Simulation summary

Formula, System, Functional, Smallest-magnitude principal value of the ¹⁴N hyperfine tensor [MHz], ¹⁴N principal hyperfine coupling constant (middle by magnitude) [MHz], A(¹⁴N) principal value (largest in magnitude) [MHz], Part of the ¹⁴N hyperfine constant a_iso due to core-electron spin polarization [MHz]
β-Si3N4, "C-for-N substitution next to a C-for-Si substitution, charge 0, spin 1/2, on the N site with 3 Si at a mean 1.73 Å, about Cs symmetry, nucleus: N with 1 C at 1.53 Å and 2 Si at 1.77 Å, 2.51 Å from the atom with the most spin, mean of 2 alike", HSE06, 8.66, 8.74, 13.7, -1.29
hexagonal GaN, "W interstitial, charge +3, spin 1/2, about Cs symmetry, nucleus: N with 3 Ga at 1.96 to 1.98 Å and 1 W at 1.98 Å, 1.98 Å from the atom with the most spin, mean of 2 alike", HSE06, 3.45, -5.57, -6.58, -1.26